C8H6Br4 (P-1) / r²SCAN+rVV10 / gap slope with pressure: -152 meV/GPa / calculated gap slope with log volume: 1.74 eV / calculated least direct gap slope with log volume: 1.70 eV / hydrostatic bulk modulus: 11.5 GPa
Ti₃WB₄ (Pm, No. 6) / DFT (r2SCAN) / absorption of a small sphere in water (400 to 700 nm): 12 μm²/μm³ / absorption of a small sphere in water (700 to 1350 nm): 5.1 μm²/μm³
RaPa₄O₁₀ (I4/mmm, No. 139) / DFT (r2SCAN) / states at Fermi level with spin-orbit coupling: 0.51 per eV per atom
MgScON (P4/mmm, No. 123) / DFT (r2SCAN) / energy above hull: 77 meV/atom / cohesive energy: 5.84 eV/atom / density: 3.90 g/cm³